Simulation summary

We ran DFT (PBEsol) on Mg at the Mn position in full-Heusler MnFe₂Si (on 1 of 8 sublattice sites) and found that its density of states within about 0.4 eV of the Fermi energy is 0.732 states/eV per atom, its spin polarization near the Fermi level is 75.61 %, its total spin moment per cell is 19 μB and its maximum local spin moment is 2.533 μB.
We ran LAK on As at the Ge position (site 4 of 4) in Sn₃Si₃C₂Ge₄ (No. 25) (with 25% arsenic) and found that its density of states within about 0.4 eV of the Fermi energy is 0.259 states/eV per atom.
We ran r2SCAN meta-GGA on kotulskite (palladium monotelluride) (No. 194) and found that its density of states within about 0.4 eV of the Fermi energy is 0.481 states/eV per atom.
We ran DFT (PBEsol) on a neutral P-on-In antisite in InBP₂ (No. 160) (supercell size: 28 atoms) and found that its density of states within about 0.4 eV of the Fermi energy is 0.073 states/eV per atom.
When a neutral O vacancy (site 3 of 4) in CdCu3O4 (P3m1) (32-atom cell) is calculated with DFT (PBE), the density of states within about 0.4 eV of the Fermi energy is 0.819 states/eV per atom.
We ran DFT-LDA on LaNi2P2 (I4/mmm) and found that its density of states within about 0.4 eV of the Fermi energy is 0.406 states/eV per atom.
When a neutral In-on-Sb antisite (site 5 of 7) in In6GaSb7 (R3m) (42-atom cell) is calculated with DFT-LDA, the density of states within about 0.4 eV of the Fermi energy is 0.159 states/eV per atom.
When Au₅InSn₆ (No. 12) is calculated with DFT (PBEsol), the density of states within about 0.4 eV of the Fermi energy is 0.400 states/eV per atom.
When a neutral C interstitial in rock-salt HfN (Fm-3m) (32-atom cell) is calculated with DFT (PBEsol), the density of states within about 0.4 eV of the Fermi energy is 0.266 states/eV per atom.
We ran DFT (PBE) on a neutral W-on-Hf antisite in HfWO₄ (No. 123) (supercell size: 24 atoms) and found that its density of states within about 0.4 eV of the Fermi energy is 0.798 states/eV per atom.
We ran DFT (PBE) on a neutral B vacancy defect in LaNi₂B₂C (lanthanum nickel borocarbide) (No. 139) (supercell size: 30 atoms) and found that its density of states within about 0.4 eV of the Fermi energy is 0.349 states/eV per atom.
When a neutral Cu vacancy (site 1 of 2) in famatinite Cu3SbS4 (I-42m) (32-atom cell) is calculated with r2SCAN meta-GGA, the density of states within about 0.4 eV of the Fermi energy is 0.225 states/eV per atom.
When a neutral Mo-on-Zr antisite in ZrMoS4 (P-6m2) (24-atom cell) is calculated with GFN1-xTB (tight binding) (remark: doubtful: it relaxed to a cell whose proportions differ from the given one's by over 8%), the density of states within about 0.4 eV of the Fermi energy is 0.338 states/eV per atom.
When P at the S position (site 1 of 3) in WReS₃Se (No. 156) (with 16.7% phosphorus) is calculated with r2SCAN+rVV10, the density of states within about 0.4 eV of the Fermi energy is 0.235 states/eV per atom.
We ran DFT (PBEsol) on Mo substituting for Pd in PdTe2 (P-3m1) (under -1% of biaxial strain in the (0001) plane, 25% Mo) and found that its density of states within about 0.4 eV of the Fermi energy is 0.592 states/eV per atom.
We ran DFT (PBEsol) on a neutral Cu vacancy defect (8-fold site) in CaCu5-type YCu₅ (No. 191) (supercell size: 36 atoms) and found that its density of states within about 0.4 eV of the Fermi energy is 0.518 states/eV per atom.
We ran DFT (PBE) on neutral N in an interstitial position in cubic tantalum carbide (supercell size: 32 atoms) and found that its density of states within about 0.4 eV of the Fermi energy is 0.290 states/eV per atom.
When a neutral Al vacancy defect in L12 AlFe₃ (No. 221) (supercell size: 32 atoms) is calculated with DFT (PBEsol), the density of states within about 0.4 eV of the Fermi energy is 0.788 states/eV per atom, the spin polarization near the Fermi level is -21.34 % and the maximum local spin moment is 2.347 μB.
We ran DFT (PBEsol) on Pt at the Cu position in NbCu₂ (No. 227) (on 1 of 16 sublattice sites) and found that its density of states within about 0.4 eV of the Fermi energy is 1.234 states/eV per atom.
When a (112̄0) slab of hexagonal iron selenide (film 5.7 angstroms in thickness) is calculated with DFT-LDA, the density of states within about 0.4 eV of the Fermi energy is 1.291 states/eV per atom, the spin polarization near the Fermi level is -39.55 % and the maximum local spin moment is 2.404 μB.
We ran rev-vdW-DF2 on BeCo (No. 221) and found that its density of states within about 0.4 eV of the Fermi energy is 0.908 states/eV per atom, its spin polarization near the Fermi level is -35.92 % and its maximum local spin moment is 0.355 μB.
When a neutral Ti-on-Hf antisite in ordered Hf₀.₅Ti₀.₅C (No. 166) (supercell size: 28 atoms) is calculated with DFT-LDA, the density of states within about 0.4 eV of the Fermi energy is 0.162 states/eV per atom.
We ran DFT (PBE) on MgYLu (No. 5) and found that its density of states within about 0.4 eV of the Fermi energy is 1.317 states/eV per atom and its excess enthalpy over a mechanical mixture of R32 MgY₂ and R32 MgLu₂ is 6.913 meV/atom.
When AgAlSb₄O₁₂ (No. 10) is calculated with DFT (PBE) (remark: doubtful), the density of states within about 0.4 eV of the Fermi energy is 0.063 states/eV per atom.